First-principles data

Calculations on a surface Si atom (bonded to 3 Si, and to C of the adsorbate; 0.4 Å below the adsorbate-free surface's top heavy atom; one of 2 alike) beside intact adsorbed CF2 on bare Si(100) p(2×2) surface with tilted dimers (coverage 0.85 per nm²) with r²SCAN ΔSCF on r²SCAN+rVV10 geometries yield a core-level Si 2p3/2 binding energy (from the vacuum level of the adsorbate-free surface, calibrated to one measured line) of 104.10 eV, a core-level Si 2p3/2 binding-energy shift (relative to the substrate's own line) of -0.15 eV, an initial-state part of the Si 2p3/2 shift (relative to the substrate's own line) of -0.18 eV and a final-state (screening) part of the Si 2p3/2 shift (relative to the substrate's own line) of 0.03 eV.